Calculated properties

formula & symmetry & theory & average optical absorption energy of the F center from EOM-CCSD [eV] & F-centre transition energy (lowest band component, EOM-CCSD) [eV] & EOM-CCSD splitting of the F-centre absorption band [eV] \\
\hline
Mg2SeS & Pnma & EOM-CCSD & 3.34 & 2.78 & 1.08 \\
wurtzite magnesium selenide & - & EOM-CCSD & 2.99 & 2.78 & 0.62 \\
magnesium fluoride (MgF2) & No. 162 & EOM-CCSD & 5.81 & 5.55 & 0.59 \\
Rb2CaF4 & No. 139 & EOM-CCSD & 3.21 & 2.95 & 0.77 \\